First-principles data

PBEsol run on Ba2Mn4Pb3Ge (space group Amm2, No. 38) (remark: not the ground state) finished: volume per atom = 25.0 Å^3/atom
MACE-MPA-0 (machine-learned potential) run on Li2TlSb (space group Fm-3m, No. 225) finished: volume per atom = 22.3 Å^3/atom